DFT results

| compound | symmetry | method | remark | result |
|---|---|---|---|---|
| ordered Ti2PdSi1.5Ge0.5 | Amm2, orthorhombic | PET-OMAD-S (machine-learned potential) | - | shear modulus (Hill average) 86.08 GPa; Young's modulus (Hill average) 216.6 GPa; highest zone-centre vibration of the computed cell 455.4 cm⁻¹; energy of mixing from Ti2PdSi2 and Ti2PdGe2 in the P4/mbm structure 1.760 meV/atom; Poisson's ratio (Hill average) 0.258; longitudinal speed of sound in a polycrystal 6.458 km/s |
| RuTa4 | I4/m, tetragonal | PET-MAD-S 1.6 (machine-learned potential) | - | shear modulus (Hill average) 83.34 GPa; Young's modulus (Hill average) 214.8 GPa; elastic constant C11 273.4 GPa; elastic constant C12 98.91 GPa; elastic constant C13 125.1 GPa; elastic constant C33 280.7 GPa |
| Ir5V2Nb | Amm2, orthorhombic | PET-OMat-S (machine-learned potential) | - | shear modulus (Hill average) 130.7 GPa; Young's modulus (Hill average) 337.6 GPa; highest zone-centre vibration of the computed cell 273.5 cm⁻¹; energy of mixing from V3Ir5 and Nb3Ir5 in the Amm2 structure 4.008 meV/atom; Poisson's ratio (Hill average) 0.292; longitudinal speed of sound in a polycrystal 5.202 km/s |
| TaMgGe | P4/nmm, tetragonal | PET-OMat-S (machine-learned potential) | - | shear modulus (Hill average) 31.01 GPa; Young's modulus (Hill average) 83.92 GPa; elastic constant C11 110.3 GPa; elastic constant C12 103.9 GPa; elastic constant C13 58.79 GPa; elastic constant C33 198.3 GPa |
| BiAgCuO4 | P-1, triclinic | SevenNet-0 (machine-learned potential) | - | shear modulus (Hill average) 34.66 GPa; Young's modulus (Hill average) 94.20 GPa; highest zone-centre vibration of the computed cell 512.6 cm⁻¹; energy of mixing from Cu2BiO4 and Ag2BiO4 in the I41/a structure 19.98 meV/atom; Poisson's ratio (Hill average) 0.359; longitudinal speed of sound in a polycrystal 4.366 km/s |
| Cu7Pd5 | C2/m, monoclinic | EAM (force field) | - | shear modulus (Hill average) 34.78 GPa; Young's modulus (Hill average) 96.38 GPa; Poisson's ratio (Hill average) 0.386 |
| Ti4Pb2O9Cl2 | C2/m, monoclinic | SevenNet-0 (machine-learned potential) | - | shear modulus (Hill average) 25.15 GPa; Young's modulus (Hill average) 65.27 GPa; highest zone-centre vibration of the computed cell 846.6 cm⁻¹; Poisson's ratio (Hill average) 0.297; longitudinal speed of sound in a polycrystal 4.195 km/s; transverse speed of sound in a polycrystal 2.253 km/s |
| VCdO3 | P-1, triclinic | rev-vdW-DF2 | - | shear modulus (Hill average) 15.93 GPa; Young's modulus (Hill average) 41.47 GPa; highest zone-centre vibration of the computed cell 939.1 cm⁻¹; Poisson's ratio (Hill average) 0.301; longitudinal speed of sound in a polycrystal 3.381 km/s; transverse speed of sound in a polycrystal 1.802 km/s |
| GaAlMgO4 | Imma, orthorhombic | DFT-r2SCAN | - | shear modulus (Hill average) 96.12 GPa; Young's modulus (Hill average) 247.7 GPa; energy of mixing from MgAl2O4 and MgGa2O4 in the Fd-3m structure 8.426 meV/atom; Poisson's ratio (Hill average) 0.289; longitudinal speed of sound in a polycrystal 8.548 km/s; transverse speed of sound in a polycrystal 4.659 km/s |
| AgPtRu2 | R3m, rhombohedral | PET-OMAD-S (machine-learned potential) | - | shear modulus (Hill average) 90.69 GPa; Young's modulus (Hill average) 239.6 GPa; elastic constant C11 434.4 GPa; elastic constant C12 172.0 GPa; elastic constant C13 120.0 GPa; elastic constant C33 340.4 GPa |
| Mg2C3 | Pnnm, orthorhombic | PET-MAD-S 1.6 (machine-learned potential) | - | shear modulus (Hill average) 49.46 GPa; Young's modulus (Hill average) 126.4 GPa; Poisson's ratio (Hill average) 0.278; longitudinal speed of sound in a polycrystal 8.491 km/s; transverse speed of sound in a polycrystal 4.712 km/s; elastic Debye temperature 671.2 K |
| La8As5S3 | R-3m, rhombohedral | MACE-MPA-0 (machine-learned potential) | - | shear modulus (Hill average) 40.74 GPa; Young's modulus (Hill average) 102.3 GPa; elastic constant C11 121.3 GPa; elastic constant C12 39.00 GPa; elastic constant C13 49.77 GPa; elastic constant C33 107.1 GPa |
| KFr3BrCl3 | Amm2, orthorhombic | DFT-HSE06 | - | shear modulus (Hill average) 6.07 GPa; Young's modulus (Hill average) 15.67 GPa; energy of mixing from Fr3KBr4 and Fr3KCl4 in the Cmmm structure 0.080 meV/atom; Poisson's ratio (Hill average) 0.291; longitudinal speed of sound in a polycrystal 2.216 km/s; transverse speed of sound in a polycrystal 1.202 km/s |
| NbTaCu3O8 | P1, triclinic | DFT-r2SCAN | not the ground state | shear modulus (Hill average) 55.18 GPa; Young's modulus (Hill average) 143.8 GPa; largest spin moment on one atom 0.686 μB; energy of mixing from Cu3Nb2O8 and Cu3Ta2O8 in the P-1 structure 0.279 meV/atom; Poisson's ratio (Hill average) 0.303; longitudinal speed of sound in a polycrystal 5.458 km/s |
| MgCu2SiS2TeSe | Cm | MACE-MPA-0 (machine-learned potential) | - | shear modulus (Hill average) 21.03 GPa; Young's modulus (Hill average) 56.18 GPa; highest zone-centre vibration of the computed cell 416.9 cm⁻¹; energy of mixing from MgCu2SiS2Se2 and MgCu2SiS2Te2 in the Fmm2 structure 4.944 meV/atom; Poisson's ratio (Hill average) 0.336; longitudinal speed of sound in a polycrystal 4.476 km/s |
| La3Ba3As2PSe3 | Cm, monoclinic | MACE-MPA-0 (machine-learned potential) | - | shear modulus (Hill average) 30.10 GPa; Young's modulus (Hill average) 75.28 GPa; highest zone-centre vibration of the computed cell 194.2 cm⁻¹; energy of mixing from BaLaPSe and BaLaAsSe in the R3m structure -0.005 meV/atom; Poisson's ratio (Hill average) 0.251; longitudinal speed of sound in a polycrystal 4.159 km/s |